{"compound": "Cr3WSb8", "space_group": "P422", "system": "-1.2% isotropic strain within the (110) plane", "method": "PET-OMat-S (machine-learned potential)", "remark": "without LO-TO splitting", "highest zone-center phonon [cm-1]": 274}
{"compound": "Cd2Zn2S3Te", "space_group": "R3m", "method": "HSE06 hybrid DFT", "theoretical band gap [eV]": 0.52}